Si(100)-(2×1), with one F on each dimer atom, etch step (*Si)2(*SiF)SiF + HF(g) → (*Si)2SiF2 + *SiHF (HF breaking the Si-Si dimer bond; doped with As; As in place of a subsurface Si, two bonds from the site), 1.18 nm² cell
functional: r²SCAN+rVV10
remark: not checked against measurements; a state is metallic, and so sensitive to the k-mesh
pre-reaction adsorption energy (negative = favorable): -0.43 eV

SiO2 (amorphous, OH surface density 4.1/nm²), etch step (*O)2SiF2 + NH3(g) → (*O)SiF2(NH2) + *OH (NH3 breaking the Si-O back bond; once the site has reacted with 1 HF), attack on the 1.59 Å bond of the Si with pre-reaction bonds to F (1.57, 1.58 Å) and O (1.59, 1.61 Å), in a cell of 1.45 nm²
functional: HSE06-D3(BJ)//r²SCAN+rVV10 with a ωB97M-V cluster correction
remark: not checked against measurements; one patch of a glass that a learned potential made; one site of one small amorphous model; the surface is metastable, as it has a lower form
pre-reaction adsorption energy (negative = favorable): -0.79 eV

Si0.5Ge0.5(100)-(2×1) with its dimer atoms each bearing one H, etch step (*Ge)2(*GeH)SiH + Cl2(g) → (*Ge)2SiHCl + *GeHCl (Cl2 breaking the Si-Ge dimer bond), one Si at the site coordinated before the step to H at 1.49 Å and Ge at 2.38, 2.39 and 2.44 Å, 1.22 nm² simulation cell
functional: r²SCAN+rVV10
remark: not checked against measurements; one random arrangement of the alloy
pre-reaction adsorption energy, negative for a bound state: -0.24 eV
ΔE from the separated reactants to the product: -3.21 eV
reaction energy ΔE = E(product) − E(separated reactants), most favorable site found: -3.36 eV